Computed values

DFT (LDA) gives Au1 In1 Sn1 (Cm) a heat of formation of -0.22 eV atom⁻¹.

vdW-DF-cx gives TlMgLaMoO6 (F-43m) a heat of formation of -2.59 eV atom⁻¹.

LAK gives C2 Si1 Ti1 (P3m1) (remark: doubtful) an average electron effective mass of 1.54 mₑ.

PET-OMat-S (machine-learned potential) predicts that Au3CuSn4 (P2/m) has a heat of formation of -0.17 eV atom⁻¹.